Computed values

Q: What does r²SCAN+rVV10 give for Ca2CdSb2 (space group Cmc2_1) (temperature: 300)?
A: The κL along the highest-κ direction at 300 K (r2SCAN, BTE) is 1.00 W/(m·K), the lattice contribution to the thermal conductivity at 300 K (directional average, single isotope per element, r2SCAN + BTE) is 0.73 W/(m·K), the relative weight of four-phonon processes in the scattering of heat-conducting phonons at 300 K (r2SCAN Boltzmann transport) is 24.9 %, the phonon mean-free-path at a normalised accumulated thermal conductivity of 0.5 at 300 K (Peierls–Boltzmann equation, r²SCAN) is 14.8 nm, the lattice thermal conductivity along the a axis at 300 K from the Boltzmann transport equation with r2SCAN is 1.00 W/(m·K) and the b-axis lattice thermal conductivity at 300 K from the Boltzmann transport equation with r2SCAN is 0.57 W/(m·K).

Task: estimate the DFT-r2SCAN result for BaBiCuTe3 (space group Pnma) (temperature: 300).
Answer: κL along the highest-κ direction at 300 K (r2SCAN, BTE) 1.06 W/(m·K), lattice contribution to the thermal conductivity at 300 K (directional average, single isotope per element, r2SCAN + BTE) 0.66 W/(m·K), relative weight of four-phonon processes in the scattering of heat-conducting phonons at 300 K (r2SCAN Boltzmann transport) 7.8 %, phonon mean-free-path at a normalised accumulated thermal conductivity of 0.5 at 300 K (Peierls–Boltzmann equation, r²SCAN) 12.1 nm, lattice thermal conductivity along the a axis at 300 K from the Boltzmann transport equation with r2SCAN 0.50 W/(m·K) and b-axis lattice thermal conductivity at 300 K from the Boltzmann transport equation with r2SCAN 1.06 W/(m·K)

Task: estimate the r²SCAN+rVV10 result for CdSb2 (space group I4_122) (temperature: 300).
Answer: κL along the highest-κ direction at 300 K (r2SCAN, BTE) 2.52 W/(m·K), lattice contribution to the thermal conductivity at 300 K (directional average, single isotope per element, r2SCAN + BTE) 1.73 W/(m·K), relative weight of four-phonon processes in the scattering of heat-conducting phonons at 300 K (r2SCAN Boltzmann transport) 14.7 %, phonon mean-free-path at a normalised accumulated thermal conductivity of 0.5 at 300 K (Peierls–Boltzmann equation, r²SCAN) 40.1 nm, lattice thermal conductivity along the a axis at 300 K from the Boltzmann transport equation with r2SCAN 1.33 W/(m·K) and b-axis lattice thermal conductivity at 300 K from the Boltzmann transport equation with r2SCAN 1.33 W/(m·K)

Q: What does DFT-r2SCAN give for Ge3P5 (space group C2/m) (temperature: 300)?
A: The κL along the highest-κ direction at 300 K (r2SCAN, BTE) is 47.17 W/(m·K), the lattice contribution to the thermal conductivity at 300 K (directional average, single isotope per element, r2SCAN + BTE) is 22.71 W/(m·K), the relative weight of four-phonon processes in the scattering of heat-conducting phonons at 300 K (r2SCAN Boltzmann transport) is 10.2 %, the phonon mean-free-path at a normalised accumulated thermal conductivity of 0.5 at 300 K (Peierls–Boltzmann equation, r²SCAN) is 106.4 nm, the lattice thermal conductivity along the a axis at 300 K from the Boltzmann transport equation with r2SCAN is 8.35 W/(m·K) and the b-axis lattice thermal conductivity at 300 K from the Boltzmann transport equation with r2SCAN is 47.17 W/(m·K).

Q: What does DFT-r2SCAN give for CuAs2 (space group Pca2_1) (temperature: 300)?
A: The κL along the highest-κ direction at 300 K (r2SCAN, BTE) is 2.26 W/(m·K), the lattice contribution to the thermal conductivity at 300 K (directional average, single isotope per element, r2SCAN + BTE) is 1.96 W/(m·K), the relative weight of four-phonon processes in the scattering of heat-conducting phonons at 300 K (r2SCAN Boltzmann transport) is 11.8 %, the phonon mean-free-path at a normalised accumulated thermal conductivity of 0.5 at 300 K (Peierls–Boltzmann equation, r²SCAN) is 40.8 nm, the lattice thermal conductivity along the a axis at 300 K from the Boltzmann transport equation with r2SCAN is 2.19 W/(m·K) and the b-axis lattice thermal conductivity at 300 K from the Boltzmann transport equation with r2SCAN is 2.26 W/(m·K).

Q: What does DFT-r2SCAN give for ZnGa2SiAs4 (space group I-42m)?
A: The κL along the highest-κ direction at 300 K (r2SCAN, BTE) is 25.07 W/(m·K) and the κL(isotopically pure)/κL(natural) − 1 (r2SCAN, 300 K) is 2.7 %.

Q: What does DFT-r2SCAN give for Ni6ZrO8 (space group Fm-3m) (temperature: 300)?
A: The κL along the highest-κ direction at 300 K (r2SCAN, BTE) is 34.97 W/(m·K), the lattice contribution to the thermal conductivity at 300 K (directional average, single isotope per element, r2SCAN + BTE) is 38.00 W/(m·K), the relative weight of four-phonon processes in the scattering of heat-conducting phonons at 300 K (r2SCAN Boltzmann transport) is 4.5 %, the phonon mean-free-path at a normalised accumulated thermal conductivity of 0.5 at 300 K (Peierls–Boltzmann equation, r²SCAN) is 196.5 nm, the lattice thermal conductivity along the a axis at 300 K from the Boltzmann transport equation with r2SCAN is 34.97 W/(m·K) and the b-axis lattice thermal conductivity at 300 K from the Boltzmann transport equation with r2SCAN is 34.97 W/(m·K).

Q: What does r²SCAN+rVV10 give for NaGa3SnP4 (space group P3m1) (temperature: 300)?
A: The κL along the highest-κ direction at 300 K (r2SCAN, BTE) is 12.42 W/(m·K), the lattice contribution to the thermal conductivity at 300 K (directional average, single isotope per element, r2SCAN + BTE) is 9.34 W/(m·K), the relative weight of four-phonon processes in the scattering of heat-conducting phonons at 300 K (r2SCAN Boltzmann transport) is 13.4 %, the phonon mean-free-path at a normalised accumulated thermal conductivity of 0.5 at 300 K (Peierls–Boltzmann equation, r²SCAN) is 41.2 nm, the lattice thermal conductivity along the a axis at 300 K from the Boltzmann transport equation with r2SCAN is 12.42 W/(m·K) and the b-axis lattice thermal conductivity at 300 K from the Boltzmann transport equation with r2SCAN is 12.42 W/(m·K).

Q: What does DFT-r2SCAN give for Ag2GaAlTe4 (space group I-4) (temperature: 300)?
A: The κL along the highest-κ direction at 300 K (r2SCAN, BTE) is 1.68 W/(m·K), the lattice contribution to the thermal conductivity at 300 K (directional average, single isotope per element, r2SCAN + BTE) is 1.67 W/(m·K), the relative weight of four-phonon processes in the scattering of heat-conducting phonons at 300 K (r2SCAN Boltzmann transport) is 23.0 %, the phonon mean-free-path at a normalised accumulated thermal conductivity of 0.5 at 300 K (Peierls–Boltzmann equation, r²SCAN) is 71.1 nm, the lattice thermal conductivity along the a axis at 300 K from the Boltzmann transport equation with r2SCAN is 1.68 W/(m·K) and the b-axis lattice thermal conductivity at 300 K from the Boltzmann transport equation with r2SCAN is 1.68 W/(m·K).

Q: What does DFT-r2SCAN give for MgAl2SiF12 (space group R-3) (temperature: 300)?
A: The κL along the highest-κ direction at 300 K (r2SCAN, BTE) is 6.57 W/(m·K), the lattice contribution to the thermal conductivity at 300 K (directional average, single isotope per element, r2SCAN + BTE) is 5.64 W/(m·K), the relative weight of four-phonon processes in the scattering of heat-conducting phonons at 300 K (r2SCAN Boltzmann transport) is 7.5 %, the phonon mean-free-path at a normalised accumulated thermal conductivity of 0.5 at 300 K (Peierls–Boltzmann equation, r²SCAN) is 14.2 nm, the lattice thermal conductivity along the a axis at 300 K from the Boltzmann transport equation with r2SCAN is 5.16 W/(m·K) and the b-axis lattice thermal conductivity at 300 K from the Boltzmann transport equation with r2SCAN is 5.16 W/(m·K).

Q: What does r²SCAN+rVV10 give for MgCdS2 (space group P3m1) (temperature: 300)?
A: The κL along the highest-κ direction at 300 K (r2SCAN, BTE) is 10.81 W/(m·K), the lattice contribution to the thermal conductivity at 300 K (directional average, single isotope per element, r2SCAN + BTE) is 8.59 W/(m·K), the relative weight of four-phonon processes in the scattering of heat-conducting phonons at 300 K (r2SCAN Boltzmann transport) is 17.3 %, the phonon mean-free-path at a normalised accumulated thermal conductivity of 0.5 at 300 K (Peierls–Boltzmann equation, r²SCAN) is 34.6 nm, the lattice thermal conductivity along the a axis at 300 K from the Boltzmann transport equation with r2SCAN is 10.81 W/(m·K) and the b-axis lattice thermal conductivity at 300 K from the Boltzmann transport equation with r2SCAN is 10.81 W/(m·K).

Task: estimate the DFT-r2SCAN result for Ga4SiO8 (space group C2/m).
Answer: κL along the highest-κ direction at 300 K (r2SCAN, BTE) 16.29 W/(m·K)